Within optB88-vdW//r²SCAN+rVV10, the reaction Ru(chd)(CO)2* + H2 → Ru(chd)(CO)(H2)* + CO on a-HfO2:OH (6.7 per nm²) with Ru(chd)(CO)2* from the Ru(chd)(CO)3 → Ru(chd)(CO)2* + CO step (1.19 nm² cell) (remark: not checked against measurements; one patch of a glass that a learned potential made) is found to have an activation barrier from the adsorbed state of 1.49 eV, an apparent activation energy relative to the separated reactants of 1.36 eV, a ΔEr for forming the adsorbed products from the non-interacting reactants of 1.37 eV, an energy of the separated products relative to the separated reactants of 1.65 eV and a reaction energy for desorption of the gaseous product of 0.28 eV.
Within optB88-vdW//r²SCAN+rVV10, the reaction Ru(PhEt)(Et-chd) → Ru(PhEt)* + Et-chd (with further changes of bonds; Ru(PhEt)(Et-chd) = (1-ethyl-1,4-cyclohexadiene)(ethylbenzene)ruthenium) on TiN(111) capped by 1 ML O in the next-layer N positions, with one in three O bearing H (0.93 nm² cell) (remark: r2SCAN+rVV10 missed its lab check on barriers; crowded by its periodic images; from a constrained structure, not a true saddle) is found to have an activation barrier from the adsorbed state of 1.30 eV.
Within transition-state theory on HSE06-D3(BJ)//r²SCAN+rVV10, the reaction O-H* + Hf(MeCp)2Me(OMe) → O-Hf(MeCp)2Me* + MeOH (Hf(MeCp)2Me(OMe) = methoxo(methyl)bis(methylcyclopentadienyl)hafnium) on amorphous SiO2 dried to 1.4 free OH per nm², with strained Si atoms exposed (1.45 nm² cell, gas at 10 Pa) (remark: r2SCAN+rVV10 missed its lab check on sticking probabilities; one patch of a glass that a learned potential made; the slab has a lower form; with estimated vibrations) is found to have a decadic logarithm of the rate coefficient in s⁻¹ for reaction out of the adsorbed state at 250 °C of -0.6.
The reaction HfCp(NMe2)3 → C11H22HfN3* + H* (by C-H scission; HfCp(NMe2)3 = (cyclopentadienyl)tris(dimethylamido)hafnium) at a full inhibitor layer of butyl(dimethylamino)dimethylsilane (bound by SiMe2(nBu)(NMe2) → SiC8H20N* + ½ H2; 1.9 per nm²) on clean Ru(0001) (1.57 nm² cell, gas at 10 Pa) was studied in transition-state theory on optB88-vdW//r²SCAN+rVV10 (remark: not checked against measurements; a product has no bond to the surface, and might desorb; assumes that the H is carried off; the inhibitors move aside, over an unknown barrier; with estimated vibrations), where its log10(r_net / s⁻¹) per site at 150 °C, competing reactions neglected equals -9.4, its log10(r_net / s⁻¹) per site at 250 °C, competing reactions neglected equals -8.9 and its log10(r_net / s⁻¹) per site at 350 °C, competing reactions neglected equals -8.6.
Tricarbonyl(trimethylenemethane)ruthenium adsorbed on a full inhibitor layer of butanethiol (bound by BuSH → C4H9S* + ½ H2; 5.9 per nm²), less one molecule per cell, on clean Cu(100) (1.01 nm² cell) was studied in r²SCAN+rVV10 (remark: not checked against measurements; the reference layer relaxed to a lower form), where its adsorption energy for molecular (undissociated) adsorption, negative if favourable equals -0.44 eV.
Within transition-state theory on r²SCAN+rVV10, the reaction MoOCl4 → MoOCl3* + Cl* at a full inhibitor layer of aniline (bound by aniline → C6H6N* + ½ H2; 2.7 per nm²) on clean W(110) (1.48 nm² cell, gas at 10 Pa) (remark: not checked against measurements; with estimated vibrations) is found to have an Arrhenius activation energy for reaction from the adsorbed state (400 °C) of 2.86 eV, a log10 of the prefactor of the reaction from the adsorbed state in s⁻¹ at 400 °C of 13.2, a decadic logarithm of the rate coefficient in s⁻¹ for reaction out of the adsorbed state at 400 °C of -8.2, a log10(k_−1/s⁻¹) for the reverse step at 400 °C of -11.3 and a log10 of the reaction probability per surface collision at 400 °C of -1.0.
The reaction RuCp2 → C10H9Ru* + H* (by C-H scission; RuCp2 = bis(cyclopentadienyl)ruthenium) on clean Co(0001) (0.84 nm² cell, gas at 10 Pa) was studied in transition-state theory on r²SCAN+rVV10 (remark: this method missed its lab check on sticking probabilities; a higher saddle may lie on the way; crowded by its periodic images; the adsorbed molecule has a nearly broken bond; with estimated vibrations), where its Arrhenius activation energy for reaction from the adsorbed state (250 °C) equals 0.81 eV, its log10 of the prefactor of the reaction from the adsorbed state in s⁻¹ at 250 °C equals 11.6 and its decadic logarithm of the rate coefficient in s⁻¹ for reaction out of the adsorbed state at 250 °C equals 3.8.
Within r²SCAN+rVV10, the reaction O-H* + Ru(tmm)(CO)3 → O-Ru(CO)3(tmm·H)* (Ru(tmm)(CO)3 = tricarbonyl(trimethylenemethane)ruthenium) on OH/H2O-terminated GaN(0001), with OH on 3/4 and H2O on 1/4 of the topmost Ga atoms (1.05 nm² cell) (remark: this method missed its lab check on barriers; other bonds change too; the polar slab has an unscreened field; the slab has a lower form) is found to have an activation barrier from the adsorbed state of 1.30 eV and an apparent activation energy relative to the separated reactants of 0.77 eV.
The reaction C5H7O2* + H2 → Hacac + H* at a full inhibitor layer of acetylacetone (enol) (bound by Hacac → C5H7O2* + H*; 2.6 per nm²) on bare C54-TiSi2(001) slab (1.57 nm² cell) was studied in rev-vdW-DF2//r²SCAN+rVV10 (remark: r2SCAN+rVV10 missed its lab check on layers' densities and losses; the slab has a lower form), where its energy of the separated products relative to the separated reactants equals 2.39 eV.
The reaction C6H11O* + H2O → C6H12O + OH* at a full inhibitor layer of 3-hexyne (bound by hexyne + H* → C6H11*; 2.7 per nm²) on amorphous WO3 with 4.1 OH per nm² (a model of tungsten's native oxide) (1.46 nm² cell) was studied in r²SCAN+rVV10 (remark: one patch of a glass that a learned potential made), where its Bader charge of the reacting W atom at the transition state equals 3.14 e and its Bader charge of the reacting H atom at the transition state equals 0.65 e.
The reaction [C4H12O3Si]* + Mo(CO)6 → [C4H12O3Si]Mo(CO)5* + CO at a full inhibitor layer of butyltrihydroxysilane (bound by Si(nBu)(OH)3 → SiC4H11O3* + ½ H2; 5.2 per nm²) on clean Mo(110) (1.54 nm² cell) was studied in rev-vdW-DF2//r²SCAN+rVV10 (remark: not checked against measurements; from a constrained structure, not a true saddle; the reference layer relaxed to a lower form), where its apparent activation energy relative to the separated reactants equals 4.75 eV and its activation barrier from the adsorbed state equals 5.08 eV.
Within transition-state theory on HSE06-D3(BJ)//r²SCAN+rVV10, MoF6 adsorbed on β-Si3N4(0001) surface terminated with 6.0 Si-H and 6.0 NH groups per nm² (1.50 nm² cell) (remark: not checked against measurements; includes a rearrangement of the surface; the adsorbed molecule has a nearly broken bond) is found to have an Arrhenius activation energy of molecular desorption at 250 °C of 2.47 eV, a log10 of the rate coefficient for molecular desorption in s⁻¹ at 150 °C of -13.9, a log10 of the rate coefficient for molecular desorption in s⁻¹ at 250 °C of -8.2, a log10 of the rate coefficient for molecular desorption in s⁻¹ at 350 °C of -4.4 and a log10 of the rate coefficient for molecular desorption in s⁻¹ at 450 °C of -1.7.